Relaxed structures from a DFT study of the gas-phase oxidative addition Rh(MeCp) + SiH2Cl2 → Rh(SiH2Cl)(MeCp)Cl

They can include metastable forms and fragments. Learned potentials proposed many of the starting structures.

A free molecule (6 C, 2 Cl, 9 H, 1 Rh and 1 Si atoms, singlet), relaxed in ωB97X-D3(BJ):
19
pbc="F F F"
Rh -0.06 -0.621 0.582
C -1.698 1.45 -1.487
H -2.351 0.568 -1.567
H -2.191 2.186 -0.837
H -1.58 1.891 -2.49
C -0.365 1.055 -0.93
C 0.466 -0.023 -1.441
H 0.233 -0.634 -2.312
C 1.654 -0.088 -0.658
H 2.491 -0.768 -0.807
C 1.509 0.851 0.411
H 2.242 1.047 1.193
C 0.285 1.593 0.192
H -0.098 2.394 0.825
Cl -2.127 -1.685 0.266
Si 0.332 -2.341 1.802
H -0.56 -3.4 2.31
H -0.311 -0.738 2.242
Cl 2.13 -2.738 2.706
